First-principles data

1. ordered In0.5Ga0.5N [Cm, no. 8], tin incorporated on the gallium sublattice (Sn_Ga) (site 2 of 3), substitution level 1/9: PET-MAD-S 1.6 (machine-learned potential) substitution energy 0.96 eV
2. NbMo2CN2 [P-6m2, no. 187], phosphorus incorporated on the carbon sublattice (P_C), substitution level 1/4: PBEsol substitution energy 0.96 eV
3. ordered Sn0.1Si0.4Ge0.5 [Cm, no. 8], aluminum incorporated on the silicon sublattice (Al_Si) (site 3 of 4), substitution level 1/12: MACE-MPA-0 (machine-learned potential) substitution energy 0.03 eV
4. Si2CGe [R3m, no. 160], boron incorporated on the carbon sublattice (B_C) (site 2 of 2), substitution level 1/8: LDA (remark: doubtful: it includes the strain energy of another functional's geometry) substitution energy -0.92 eV
5. W2MoN3 [P-6m2, no. 187], tantalum incorporated on the tungsten sublattice (Ta_W), substitution level 1/8: r2SCAN substitution energy -2.56 eV
6. WMoSi4 [P2], Re substituting for W (site 2 of 2), 1 in 6: SCAN (remark: doubtful: it includes the strain energy of another functional's geometry) substitution energy 0.60 eV
7. ordered Si0.5Ge0.5 [Pnma, no. 62], nitrogen incorporated on the germanium sublattice (N_Ge), substitution level 1/16: PET-OMat-S (machine-learned potential) substitution energy 1.18 eV
8. Ta2VC3 [C2/m, no. 12], lead incorporated on the tantalum sublattice (Pb_Ta), substitution level 1/10: MACE-MPA-0 (machine-learned potential) substitution energy 7.04 eV
9. half-Heusler MgCuBi [F-43m], Te substituting for Bi, 1 in 8: PET-OMat-S (machine-learned potential) substitution energy -0.42 eV
10. InGa3Se3S [P3m1], As substituting for Se (site 1 of 3), 1 in 12: MACE-MPA-0 (machine-learned potential) (remark: doubtful: it includes the strain energy of another functional's geometry) substitution energy 1.60 eV
11. FeCoNi [I4mm, no. 107], platinum incorporated on the cobalt sublattice (Pt_Co), substitution level 1/9: r2SCAN (remark: doubtful: it includes the strain energy of another functional's geometry) substitution energy -0.32 eV
12. ordered Al0.25Sc0.5In0.25N [I4/mmm, no. 139], sulfur incorporated on the nitrogen sublattice (S_N) (next to 1 Al, 1 In and 4 Sc), substitution level 1/16: PBEsol substitution energy 1.79 eV
13. AgO4I [I-42m], S substituting for I, 1 in 4: r²SCAN+D3(BJ) (remark: doubtful) substitution energy -4.55 eV
14. Ge5Si [P3m1, no. 156], boron incorporated on the silicon sublattice (B_Si) (site 2 of 2), substitution level 1/6: PBEsol substitution energy 0.85 eV
15. ordered Sn0.5Ge0.25Si0.25 [R3m, no. 160], indium incorporated on the tin sublattice (In_Sn) (next to 1 Si and 3 Sn), substitution level 1/14: PBEsol (remark: doubtful: it includes the strain energy of another functional's geometry) substitution energy 0.19 eV
16. Si6C5Ge [Cm, no. 8], arsenic incorporated on the carbon sublattice (As_C) (site 3 of 5), substitution level 1/15: LDA (remark: doubtful: it includes the strain energy of another functional's geometry) substitution energy 1.54 eV